Calculated properties

When tetragonal Ti2Ru (P4/mmm) is calculated with rev-vdW-DF2 (remark: doubtful: it includes the strain energy of another functional's geometry), the formation energy is -0.5 eV per atom.
We ran PET-OMat-S (machine-learned potential) on trigonal SrMgCu2Si2 (P-3m1) and found that its formation energy is -0.3 eV per atom.
When KBO2 (I-42d) is calculated with DFT-r2SCAN, the formation energy is -2.2 eV per atom. When KBO2 (R-3c) is measured, the formation enthalpy is -994.96 kJ/mol, or -2.578 eV/atom (298 K).
We ran DFT (LDA) on orthorhombic Sc3SbTe2 (Immm) (remark: doubtful: it includes the strain energy of another functional's geometry) and found that its formation energy is -1.1 eV per atom.
When tetragonal Sr2SeH2 (I4/mmm) is calculated with SCAN, the formation energy is -1.3 eV per atom.
When tetragonal Cu4PtAl5 (P4/mmm) is calculated with DFT-r2SCAN, the formation energy is -0.4 eV per atom.
We ran r2SCAN+SOC on cubic HfAuCu4 (F-43m) and found that its formation energy is -0.3 eV per atom.
We ran DFT-HSE06 on rhombohedral Ca2CuZn3 (R-3m) and found that its formation energy is -0.2 eV per atom.
When Cu2Au3Sn (C2/m) is calculated with DFT-HSE06 (remark: doubtful: it relaxed to a cell whose proportions differ from the given one's by over 8%), the formation energy is -0.1 eV per atom.
When rhombohedral Sc2Zn3Ge (R-3m) is calculated with DFT-r2SCAN, the formation energy is -0.5 eV per atom.
We ran DFT (LDA) on HfNbC2 (Pmmn) (remark: doubtful: it includes the strain energy of another functional's geometry) and found that its formation energy is -0.9 eV per atom.
We ran MACE-MPA-0 (machine-learned potential) on hexagonal Sc3Si5 (P-62m) and found that its formation energy is -0.6 eV per atom. As measured, Sc3Si5 (AlB2 type, P6/mmm) has a formation enthalpy of -569 kJ/mol (298 K).